First-principles data

Within r2SCAN, Mg2CdAs2 in P-3m1 is found to have a ΔEf of -0.52 eV atom⁻¹.
Ba3HfO4(O2) in P2/m was studied in a fit to the RPA's screening (on r2SCAN's bands), where its inverse screening length μ equals 1.36 Å⁻¹.
Within HSE06, LaYI2Cl4 in Amm2 is found to have a theoretical direct band gap of 3.74 eV, a crystallographic density Dx of 3.89 g/cm^3 and an energy relative to competing phases of 69 meV/atom.
Ta3Pt2 in I4/mmm was studied in r2SCAN, where its total magnetic moment per atom equals 0.00 μB per atom.